## trigonal GaAlNP (P3m1, no. 156)
DFT-PBEsol results
bulk modulus: 110 GPa

## hexagonal MoZrN2 (P-6m2, no. 187)
MACE-MPA-0 (machine-learned potential) results
remark: doubtful: it relaxed to a cell whose proportions differ from the given one's by over 8%
bulk modulus: 222 GPa

## tetragonal YSc4N5 (I4/mmm, no. 139)
PET-OMat-S (machine-learned potential) results
bulk modulus: 182 GPa

## orthorhombic RbLaOSe (Pmm2, no. 25)
MACE-MPA-0 (machine-learned potential) results
bulk modulus: 30 GPa

## W2MoO9 (Cmmm)
PET-MAD-S 1.6 (machine-learned potential) results
bulk modulus: 167 GPa

## cubic LuIn3 (Pm-3m, no. 221), lattice parameters set to LaIn3 values
DFT-PBEsol results
bulk modulus: 34 GPa

## 2H-germanium
DFT-PBEsol results
bulk modulus: 66 GPa
experimental value: Ge (diamond structure, Fd-3m): bulk modulus 77 GPa (single crystal)

## monoclinic PbGeSi2O8 (C2, no. 5)
SevenNet-l3i5+D3(BJ) (machine-learned potential) results
bulk modulus: 20 GPa

## orthorhombic SnSi3CGe3 (Pmm2, no. 25)
GFN1-xTB (tight binding) results
bulk modulus: 88 GPa

## orthorhombic CaCdF4 (Cmmm, no. 65)
SevenNet-l3i5 (machine-learned potential) results
bulk modulus: 70 GPa

## hexagonal ScCo3P2 (P6/mmm, no. 191)
PET-OMat-S (machine-learned potential) results
bulk modulus: 180 GPa

## Zn4SnSiO8 (F-43m)
DFT-PBE results
bulk modulus: 157 GPa